formula  system  method  remark  aluminum partial atomic charge (IAO scheme, ground state) [e]
all-amorphous Al2O3-on-InGaZnO4 stack  Al atom (bonded to 4 O at 1.75 to 1.82 Å; 1.3 Å from the defect's centre; 0.1 Å into the amorphous InGaZnO4 from the interface) at an O vacancy with added 2 Cl (charge 0; 0.9 Å into the amorphous InGaZnO4 from the interface) in a stack  HSE06  one small model of the interface; includes a wider rearrangement of the stack  1.23